First-principles data

Q: What does DFT-PBEsol give for Ag₂InSr (F4̄3m)?
A: The cell volume per atom is 23.1 Å^3/atom.

Task: estimate the DFT-PBEsol result for GaPdV (P6̄2m) (remark: without LO-TO splitting).
Answer: top zone-centre optical mode 242 1/cm

Task: estimate the DFT (LDA) result for YZn4Ag (F-43m).
Answer: cell volume per atom 15.4 Å^3/atom

Q: What does DFT-HSE06 give for Rb2TeO3 (P321) (+0.75% biaxial strain in the (0001) plane)?
A: The theoretical minimum direct band gap is 4.975 eV, the energy relative to the unstrained structure is 0.433 meV per atom and the average of the two in-plane principal stresses (tension taken as positive) is 0.388 GPa.